| Formula | Symmetry | Case | Method | Remark | Result |
|---|---|---|---|---|---|
| Ba1 Cd1 O1 Se1 | P63mc | - | PBEsol | - | static relative permittivity 11.9 |
| B2PSb | R3m | +1.5% uniaxial strain along [0001], other dimensions held | r2SCAN | - | E_strained − E_unstrained 3.257 meV per atom; σ_uniaxial (tensile > 0) 4.721 GPa |
| Au1 Cl6 Zr1 | P-1 | -2% biaxial strain in the (010) plane | r2SCAN+D3(BJ) | - | lowest optical phonon frequency at Γ (imaginary shown as negative) 58.53 cm-1 |
| ordered Mg0.4Hg0.6Se0.6Te0.4 | R3m | +3% biaxial strain in the (0001) plane, other dimensions held | r2SCAN | - | mean nearest-neighbor separation 2.710 Å; minimum first-shell coordination distance d_min of Se 2.600 Å; distance from selenium to the furthest atom in its first coordination sphere 2.770 Å |
| Al3 Ge1 Sr2 | P-6m2 | - | HSE06 | - | D(E) averaged from about 0.2 eV below to about 0.2 eV above E_F 0.340 states/eV per atom |
| Cu3 Ti4 W1 | P4/mmm | - | PBEsol | doubtful | D(E) averaged from about 0.2 eV below to about 0.2 eV above E_F 1.007 states/eV per atom |
| Cd1 Cu2 Se4 Si1 | I-42m | - | LDA | - | computed minimum direct band gap 0.345 eV |
| Cu1 O3 Si1 | Pmma | -3% uniaxial strain along [010] | LDA+U | not the ground state | maximum atom-resolved spin moment 0.691 μ_B |
| La2 Li1 Nb1 O6 | P21/c | -1% biaxial strain in the (001) plane | r2SCAN | without LO-TO splitting | highest phonon wavenumber at q = 0 (without LO–TO splitting) 723 cm-1 |
| Cs2PbZn2S4 | C2/m | - | r2SCAN | - | lowest optical phonon frequency at Γ (imaginary shown as negative) 43.42 cm-1; mean electronic dielectric constant ε_∞ 5.108; static refractive index n(0) averaged over directions 2.260 |
| Hf2 Nb2 Zn1 | I4/mmm | - | BEEF-vdW | - | cell volume per atom 19.1 Å^3/atom |
| Co1 Ni1 O2 Te2 | P4mm | +2.4% biaxial strain in the (001) plane | r2SCAN | doubtful: the cells may be in different spin or electronic states, so their differences needn't come from the stated change | cell volume per atom 17.5 Å^3/atom |
| NaBaBi | P4/nmm | - | HSE06 | - | computed band gap 0.83 eV |
| Li2 Mn1 Se4 Sn1 | I-4 | -1.5% biaxial strain in the (001) plane | PBEsol+DMFT | - | highest long-lived on-site d-electron moment in the paramagnetic (PM) phase 4.806 μ_B; maximum short-time (τ = 0) d-shell moment 4.827 μ_B |
| BeZn3S4 | I-42m | - | r2SCAN | - | density 3.816 g cm⁻³; mean nearest-neighbor separation 2.204 Å; cell parameter a 5.261 Å; lattice parameter c 10.48 Å; shortest interatomic distance involving Zn 2.322 Å |
| Au3PSe4 | Pmn21 | - | PET-MAD-S 1.6 (machine-learned potential) | - | lowest optical phonon frequency at Γ (imaginary shown as negative) -40.38 cm-1 |